[r2SCAN+rVV10 shifted to the HSE06 gap] monoclinic Na3Y2USe6 in C2/m: refractive index at long wavelengths = 2.49, electronic permittivity = 6.22, refractive index at 589 nm = 2.17, birefringence at long wavelengths = 0.299, birefringence at 589 nm = 0.156, onset of direct absorption at 1 per μm = 1.16 eV